[PBEsol] Li2TaPO6 in R3: hole mass (harmonic mean over directions) = 2.267 m_e, shear modulus (Hill average) = 136.0 GPa, Young's modulus (Hill average) = 328.0 GPa, elastic constant C11 = 349.1 GPa, elastic constant C12 = 53.99 GPa
[PBE] O3 W1 in P-421m (remark: doubtful): hole mass (harmonic mean over directions) = 1.730 m_e